DFT results

Cu<sub>5</sub>ZnO<sub>6</sub> (space group P-3m1); DFT (PBE) (remark: doubtful: it includes the strain energy of another functional's geometry); enthalpy of formation: -0.6 eV atom⁻¹